DFT results

With ωB97M-V//ωB97X-D3(BJ), we obtain for the entrance complex for the Hf(CH3O)3(HCHO) + NH3 abstraction channel of the gas-phase Hf(CH3O)4 + NH2 reaction (spin-1/2 state) (remark: not checked against measurements) an enthalpy at 298 K relative to the separated reactants of -43.7 kJ/mol.
With r2SCAN-D4//ωB97X-D3(BJ), we obtain for the product complex for the gas-phase ligand-exchange reaction PtCl2(CO)2 + Ga(CH3)3 → Pt(CH3)Cl(CO)2 + Ga(CH3)2Cl (multiplicity = 1) (remark: not checked against measurements) an enthalpy at 298 K relative to the separated reactants of -139.5 kJ/mol.
Calculations on the product complex for the gas-phase ligand-exchange reaction Mo(CH3)F5 + Al(CH3)3 → Mo(CH3)2F4 + Al(CH3)2F (multiplicity = 1) with PBE0-D3(BJ)//ωB97X-D3(BJ) (remark: not checked against measurements) yield an enthalpy at 298 K relative to the separated reactants of -216.3 kJ/mol.
Calculations on an intermediate in the gas-phase ligand metathesis ZrF4 + TiCl4 → ZrClF3 + TiCl3F (S = 0, new bonds formed and old bonds not yet broken) with PW6B95-D3(BJ)//ωB97X-D3(BJ) (remark: not checked against measurements) yield an enthalpy at 298 K relative to the separated reactants of -33.3 kJ/mol.
Calculations on the product complex for the gas-phase ligand-exchange reaction AlF3 + SnCl4 → AlClF2 + SnCl3F (multiplicity = 1) with ωB97M-V//ωB97X-D3(BJ) (remark: not checked against measurements) yield an enthalpy at 298 K relative to the separated reactants of -71.8 kJ/mol.
With PBE0-D3(BJ)//ωB97X-D3(BJ), we obtain for the association complex formed by ZrHCl3 and BH3 in the gas phase before they exchange ligands to yield ZrH2Cl2 and BH2Cl (multiplicity = 1) (remark: not checked against measurements) an enthalpy at 298 K relative to the separated reactants of -228.0 kJ/mol.
With ωB97M-V//ωB97X-D3(BJ), we obtain for the pre-reaction complex for the gas-phase abstraction reaction Ga(CH3)3 + O → Ga(CH2)(CH3)2 + OH (triplet state) (remark: not checked against measurements) an enthalpy at 298 K relative to the separated reactants of -110.5 kJ/mol.
Calculations on the product complex of the gas-phase abstraction WO2Cl2 + SiCl3 → WO2Cl + SiCl4 (doublet) with PW6B95-D3(BJ)//ωB97X-D3(BJ) (remark: not checked against measurements; strong spin-orbit coupling is left out) yield an enthalpy at 298 K relative to the separated reactants of -23.1 kJ/mol.
Calculations on the product complex of the gas-phase protolysis Al(N(CH3)2)3 + CH3SH → Al(N(CH3)2)2(CH3S) + HN(CH3)2 (singlet) with r2SCAN-D4//ωB97X-D3(BJ) (remark: not checked against measurements) yield an enthalpy at 298 K relative to the separated reactants of -134.0 kJ/mol.
Calculations on the product complex of the gas-phase protolysis Ta(N(CH3)2)5 + CH3CH(CH3)OH → Ta(CH3CH(CH3)O)(N(CH3)2)4 + HN(CH3)2 (multiplicity = 1) with PW6B95-D3(BJ)//ωB97X-D3(BJ) (remark: not checked against measurements) yield an enthalpy at 298 K relative to the separated reactants of -115.6 kJ/mol.
With ωB97M-V//ωB97X-D3(BJ), we obtain for the reactant-side complex (gas-phase protolysis, Nb(CH3O)5 + HCl → Nb(CH3O)4Cl + CH3OH) (multiplicity = 1) (remark: not checked against measurements) an enthalpy at 298 K relative to the separated reactants of -29.2 kJ/mol.
With PW6B95-D3(BJ)//ωB97X-D3(BJ), we obtain for the reactant complex of the gas-phase ligand exchange Ru(acac)3 + BH3 → RuH(acac)2 + BH2OC(CH3)(CHC(CH3)(O)) (doublet; acac: acetylacetonate) (remark: not checked against measurements) an enthalpy at 298 K relative to the separated reactants of -77.1 kJ/mol.